Simulation summary

- LaMgNi4 (F-43m), species: N2, one step: N2: BEEF-vdW energy released on N2 uptake 3.37 eV per molecule, first-step gravimetric N2 capacity 2.3 %
- beta′-Mg9Si5: r2SCAN meta-GGA energy released on N2 uptake 5.17 eV per molecule, first-step gravimetric N2 capacity 7.8 %